Calculations on orthorhombic Au3HgNb2V10 (Fmm2) with r2SCAN meta-GGA yield a shear modulus of 76 GPa and a Young's modulus of 195 GPa.
With r2SCAN+rVV10, we obtain for a (3 3 1)-oriented surface of cubic Cu2P (Fm-3m) a surface energy of 1.20 J/m2.
Calculations on hexagonal Co3GaMn2 (P63/mmc) with r2SCAN meta-GGA yield a largest atomic moment of 3.84 μB, a magnetisation of 1.94 T, a size of the spin polarisation at Fermi level of 6 % and a lead of parallel spins over the best other order of 57 meV per magnetic atom.
With r2SCAN meta-GGA, we obtain for CoVWN4 (Pmma) a largest atomic moment of 0.72 μB, a magnetisation of 0.35 T, a size of the spin polarisation at Fermi level of 60 % and a lead of parallel spins over the best other order of 10 meV per magnetic atom.